Q: What does r2SCAN give for zinc blende MgSe (remark: without LO-TO splitting)?
A: The ω_max(Γ) is 274 cm^-1.